Computed values

ordered Mg₀.₅Zn₀.₅Se (P-4m2), As dopant on a Zn site, alloy with ordered site occupancies | DD-RSH-CAM (remark: a charge may not be stable) | most positive stable charge 3 e | lowest stable charge state -2 e
a-In-Zn-O (cation ratio In:Zn = 1:3), O atom (bonded to 2 In and 2 Zn; 3.06 Å from the defect) at interstitial H (charge -1; as H on metal; nearest metals Zn at 1.6 Å, Zn at 1.7 Å, Zn at 2.7 Å, In at 2.9 Å and Zn at 3.2 Å) | r²SCAN (remark: such values missed their lab check; a learned potential made the glass; usually not the lowest form at this charge; includes a lasting rearrangement of the glass) | ¹⁷O quadrupole coupling C_Q (eQV_zz/h) 1.33 MHz | asymmetry η_Q of the quadrupole coupling tensor 0.34
gas-phase ion-pair formation e⁻ + ScCl₃·C4H8O → ScCl₃⁻ + C4H8O⁺ + e⁻, thf: tetrahydrofuran | r²SCAN-D4//ωB97X-D3(BJ) (remark: not checked against measurements) | thermodynamic energy threshold E_thr at 0 K 8.73 eV
8-formula-unit SrTiO₃ perovskite supercell with 2 Pb substituted for Sr, single special quasirandom structure, zero stress, SG Pm, pseudocubic a ≤ b ≤ c, monodomain, 0 K, clamped | LDA (remark: the same calculation in r2SCAN+rVV10 missed its lab check; a very soft mode makes the permittivity uncertain along one axis; the cell is polar, so this may be a frozen ferroelectric's response; omits the quantum motion that keeps real SrTiO3 non-polar) | lowest principal value of the static dielectric constant κ 129 | principal static dielectric constant ε_2 (ε_1 ≤ ε_2 ≤ ε_3) 258 | largest principal static dielectric constant 840
rhombohedral TiBaO₃, La dopant on a Ba site | DD-RSH-CAM | shortest La–O separation, defect charge +1 2.53 Å | La displacement from the ideal lattice site, charge state +1 0.13 Å | shortest La–O separation, defect charge 0 2.51 Å | La displacement from the ideal lattice site, charge state 0 0.18 Å
silylated α-cristobalite SiO₂(101) (OSiMe3 coverage 2.4 nm⁻², OH coverage 2.4 nm⁻²), band of the Si-O stretch of O bonded to Hf and Si (mixed with the Hf-O stretch of O bonded to Hf and Si; one mode per cell) at the reacting site after the step O-H* + HfCl4 → O-HfCl3* + HCl, A_cell = 1.6 nm² | PBEsol (remark: not checked against measurements; one of several forms of this termination; the product may have lower forms; rough, from few k-points) | IR intensity per cell summed over both in-plane directions 2.3 km/mol
CdTe (F-43m), S substituting for Te at the Cd core of a 30° Shockley partial, Burgers vector 1/6⟨112⟩, line along ⟨110⟩, glide plane (111), core structure: glide set, unreconstructed, one defect per 18.5 Å of line | r²SCAN (remark: this method missed its lab check in Si) | E_b to the dislocation (E_b > 0 attractive), E_F − E_VBM = 0.36 eV 0.13 eV | E_b to the dislocation (E_b > 0 attractive), E_F − E_VBM = 1.12 eV 0.13 eV
bare monoclinic-phase HfO₂ (-111) substrate, C atom (in C2F3O2; bonded to 2 O and C) of reacted CF3COOH (split into C2F3O2 (on Hf) and H (on O)), surface coverage 0.76 nm⁻² | PBEsol ΔSCF on r²SCAN+rVV10 geometries (remark: its lab check passed, but had no case like this; other products may be lower; less sure, as electrons probably drifted into a level that the hole pulls down) | C 1s BE (vs. E_vac of the adsorbate-free surface, one-point calibration to experiment) 294.06 eV
β-Si₃N₄(0001) slab with 6.0 NH₂ and 6.0 NH surface sites per nm², reaction N-H* + SnMe4 → N-SnMe3* + CH4 (first ligand exchange), lateral cell size 1.50 nm² | r²SCAN+rVV10 (remark: this method missed its lab check on barriers) | barrier height ΔE‡ referenced to the adsorbed reactant state 1.84 eV | energy of the activated complex with the isolated reactants taken as zero 1.34 eV | E(TS) − E(adsorbed products) 2.17 eV | overall barrier E_b (biggest climb from any state to a downstream state, up to and including desorption) 1.84 eV
amorphous InGaZnO_x (In/Ga/Zn molar ratio 5/1/6), O atom (bonded to 2 In and 1 Zn; 3.85 Å from the defect) at an O vacancy holding one H (charge -1; as H on metal; the missing O was bonded to 3 In and 1 Zn; nearest metals Zn at 1.7 Å, In at 1.9 Å, In at 2.7 Å, Zn at 3.1 Å and In at 3.2 Å) | r²SCAN (remark: not checked against measurements; a learned potential made the glass; metals trap two of the electrons, and in HSE06 such forms are almost never as stable as charge +1; without the cell's charged background, about 0.2 eV higher per unit of positive charge; with the core hole its sign may differ) | initial-state chemical shift of the O 1s binding energy from its mean in the defect-free film -0.62 eV | defect-induced initial-state shift in the O 1s binding energy of the same atom -0.21 eV
GaSb (F-43m), recoiling Ga atom, bonded to 4 Sb, 144-atom cell at 0 K, kicked along [0.34 0.92 -1], 49° from pointing at a bonded neighbour, on a line that passes 1.1 Å from the Ga atom 4.2 Å ahead, one trajectory after a recoil of 6.91 eV | r²SCAN molecular dynamics | PKA kinetic energy at t = 58.66 fs 3.13 eV | PKA kinetic energy at t = 88.26 fs 1.91 eV | PKA kinetic energy at t = 130.11 fs 0.56 eV | PKA kinetic energy at t = 197.61 fs 0.08 eV | PKA kinetic energy at t = 295.11 fs 0.08 eV | PKA kinetic energy at t = 437.61 fs 0.02 eV
zinc-blende GaP (F-43m), vanadium (V, which isn't a vacancy) on Ga's site, in its lowest form at each charge | r²SCAN (remark: not checked against measurements) | principal value of the isotropic elastic dipole tensor, P, for q = 0 (positive = expansive) 1.0 eV
bare rutile TiO2(110), recoil ejection of O from the surface, kick along the outward normal to the O atom, which has 3 O-Ti bonds to the surface and lies 1.11 Å below the highest atom, 1.15 nm² cell at 0 K | r²SCAN molecular dynamics (remark: not checked against measurements) | recoil energy at the ejection threshold 10.6 eV | ratio of threshold recoil energy to frozen-atom removal energy 1.18
the reactant complex of the gas-phase protolysis InCl2F + HCl → InCl3 + HF, singlet | ωB97X-D3(BJ) | S − S(separated reactants) at 298 K and 1 bar -127.1 J/(mol K) | Σq_Hirshfeld (atoms of reactant 1) -0.17 e
wurtzite AlN (P63mc), Ge on Al's site next to Zn on Al's site, in its lowest form at each charge | HSE06 (remark: not checked against measurements) | lowest principal elastic dipole moment at charge +1 and E_F = E_v (positive sign: defect expands the lattice) 3.9 eV | middle eigenvalue of the elastic dipole tensor, charge state +1, E_F at the valence band maximum (positive for lattice expansion) 4.3 eV | maximum eigenvalue of the elastic dipole tensor P_ij for q = +1 and E_F = E_VBM (positive = expansive) 9.4 eV
a single Ni adatom at a close-packed step of fcc Co(100) | transition-state theory on RPBE (remark: the same calculation in r2SCAN+rVV10 missed its lab check on barriers) | Γ_edge per path for hops along the step foot at 25 °C 3.2e+07 s⁻¹ | Γ_edge per path for hops along the step foot at 100 °C 3.4e+08 s⁻¹ | Γ_edge per path for hops along the step foot at 250 °C 4.9e+09 s⁻¹ | Γ_edge per path for hops along the step foot at 400 °C 2.2e+10 s⁻¹
aqueous Ga-O scission with H₃PO₄ as the etching species (GaCl₂(H₂O)-OGa(OH)₂(H₂O) cluster for Ga₂O₃), 1 M etchant, 3 more waters treated explicitly, bond from the metal to the incoming group forms first | LC-ωPBE-D3(BJ)/SMD//B3LYP-D4 (remark: this method missed its lab check; includes the metal's uptake of water; the metal may hold too few waters; forms with a further bridge, which can be much lower, were left out) | Gibbs free energy of association of the separated reactants into the reactant complex at 25 °C -9.8 kJ/mol | activation free energy from the separated reactants to the first transition state (Ga–O bond formation) at 25 °C 9.5 kJ/mol | ΔG_TS2 relative to the free reactants (Ga-O breaking, T = 25 °C) 5.1 kJ/mol | product-complex free energy at 25 °C, referenced to the free reactants -24.3 kJ/mol
amorphous InGaZnO_x (In/Ga/Zn molar ratio 2/3/1), O atom (bonded to 1 Ga and 2 Zn; 3.19 Å from the defect) at interstitial H (charge -1; as H on metal; nearest metals In at 2.0 Å, In at 2.0 Å, Ga at 2.6 Å, Zn at 3.2 Å and In at 3.3 Å) | HSE06 on r²SCAN geometries (remark: such values missed their lab check; a learned potential made the glass; usually not the lowest form at this charge) | ¹⁷O quadrupole coupling C_Q (eQV_zz/h) 5.75 MHz
N on O's site near the interface of amorphous HfO2 on amorphous In3GaZn2O8, 0.5 Å into the amorphous HfO2 from interface 1, at a site bonded to 2 Hf + 1 In + 1 Zn | HSE06 (remark: one site in one model) | net spin magnetic moment in charge state +4 1 μB | d(N–O), shortest bond of the N atom, q = +4 1.305 Å | partial charge of the nitrogen atom from intrinsic atomic orbitals, charge state +4 0.11 e | Hirshfeld spin population of the most spin-polarized atom, N, charge state +4 0.54 μB
AlAs (F-43m) with Zn replacing 3.12% of the Al atoms (6.8×10²⁰ cm⁻³), regularly spaced neutral dopants, constrained to the pristine r2SCAN cell, no SO coupling | TASK on r²SCAN geometries (remark: not checked against measurements) | hole–dopant scattering potential (rms matrix element × cell volume) for states 0.55 Å⁻¹ apart and 0.17 eV from the band edge 71 eV Å³
a-In-Zn-O (cation ratio In:Zn = 5:1), H atom (neighbours In at 1.89 Å (which has 4 O), In at 2.12 Å (5 O); nearest O at 2.73 and 2.84 Å) at an O vacancy holding one H (charge +1; as H on metal; the missing O was bonded to 3 In and 1 Zn; nearest metals In at 2.1 Å, In at 2.2 Å, In at 2.6 Å, Zn at 3.3 Å and In at 3.4 Å) | HSE06 on r²SCAN geometries (remark: such values missed their lab check, which had only other elements; a learned potential made the glass) | NQCC C_Q for ²H 0.033 MHz | asymmetry η_Q of the quadrupole coupling tensor 0.70
corundum (Al₂O₃), C dopant on an Al site neighboring a C dopant on an Al site, charge +4, Ci symmetry, local vibrational mode: the 3rd highest of 6, shared by the defect's C and C | PBEsol at r²SCAN's lattice (remark: its lab check passed, but had no case like this) | wave number within the harmonic approximation 1311 cm-1
gas-phase ligand-exchange reaction Si(OCH₃)₄ + GeH₄ → SiH(OCH₃)₃ + GeH₃OCH₃ | CCSD(T)//ωB97X-D3(BJ) (remark: not checked against measurements) | enthalpy change of the reaction at 298 K 101.9 kJ/mol
t-HfO₂:Y (P42/nmc) with 6.25% Y on the cation sublattice and 1.56% charge-compensating V_O on the O sublattice, on a (111) polar-phase template at +2% epitaxial strain, in its own energetically favored orientation, one Hf₃₀Y₂O₆₃ quasirandom configuration | PBEsol (remark: the same calculation in r2SCAN+rVV10 missed its lab check; the tetragonal cell is distorted, and is tetragonal only on average) | energy relative to the polar orthorhombic Pca2_1 film 9.0 meV per formula unit
gaseous RhF5, name: rhodium pentafluoride | G0W0@ωB97X-D3(BJ)//ωB97X-D3(BJ) (remark: not checked against measurements) | binding energy of the occupied level numbered 19 from the HOMO, degenerate sets counted once 36.1 eV | binding energy of the occupied level numbered 20 from the HOMO, degenerate sets counted once 36.7 eV | binding energy of the occupied level numbered 21 from the HOMO, degenerate sets counted once 37.7 eV
gaseous Co(C8H15N2O)2 (C8H15N2O has SMILES CC([O-])=C(C)N=NC(C)(C)C), from the crystal with space group P21212, 6 formula units per primitive cell | r²SCAN on an unrelaxed geometry taken from a crystal | S = 1/2 − S = 3/2 energy difference 64 kJ/mol | S = 5/2 − S = 3/2 energy difference 210 kJ/mol
the reaction SiH2I2* → SiHI2* + H* on Si-terminated MnP-type RhSi(011) (axes b < a < c) precovered with 8.8 Cl per nm², 1.58 nm² cell | optB88-vdW//rev-vdW-DF2 (remark: the same calculation in rev-vdW-DF2 missed its lab check on clean surfaces' barriers; no saddle, and the path may rise further) | activation energy along the proposed path, from the adsorbed reactant 0.51 eV | energy of the highest point on the proposed reaction path with respect to the isolated adsorbed products 1.35 eV
reaction Ru(chd)(CO)3* → Ru(chd)(CO)2* + CO* on Al-terminated RuAl(100) precovered with 1.2 chd per nm², 1.61 nm² cell, chd: 1,3-cyclohexadiene | harmonic transition-state theory on rev-vdW-DF2 (remark: this method missed its lab check on clean surfaces' barriers; the saddle has no imaginary mode on a rigid slab; any barrier to entering the layer is left out; DFT didn't follow the whole path; may be too fast, as any rise to the separated fragments isn't counted) | log10 of the reactive sticking coefficient at 300 °C, neglecting site blocking by the layer -3.6
reaction Ni(tmeda)(CH3)Cl* + H* → Ni(tmeda)Cl* + CH4* on Al-terminated Ni2Al3(10-11), tmeda: tetramethylethylenediamine | harmonic transition-state theory on RPBE//rev-vdW-DF2 (remark: the barrier may be far too high, as the path may not begin at the reactant's lowest pose; only an estimate, as no saddle converged; further bonds break past the saddle) | log10(k_rev/s⁻¹) at 300 °C, per site at unit coverages -14.8
lone Cu adatom on stepped Ti(0001) at the B step (triangular microfacet) | r²SCAN+rVV10 | energy change for attachment to the step from the lower terrace, relative to the terrace site -0.510 eV
MoCp2Cl2 adsorbed on Mo(110) precovered with 9.1 O per nm², 1.75 nm² cell | r²SCAN+rVV10//rev-vdW-DF2 (remark: the same calculation in rev-vdW-DF2 missed its lab check on clean surfaces) | adsorption energy (negative values indicate binding) -2.87 eV
splitting of surface-bound Si₃H₈ into adsorbed SiH₃SiH₂SiH₂ and one hydrogen adatom on the silicon-terminated (112) face of tetragonal MoSi₂ precovered with 6.5 bromine atoms per square nanometer, lateral cell area: 1.24 nm² | harmonic transition-state theory on rev-vdW-DF2 (remark: this method missed its lab check on clean surfaces' barriers; the surface itself rearranges; the layer has a lower arrangement that the search missed; the layer rearranges into a higher form than its reference, and a lower one may exist) | log10 of the forward rate constant in s⁻¹ at 200 °C 0.4 | log10 of the forward rate constant in s⁻¹ at 300 °C 2.3 | log10 of the forward rate constant in s⁻¹ at 400 °C 3.7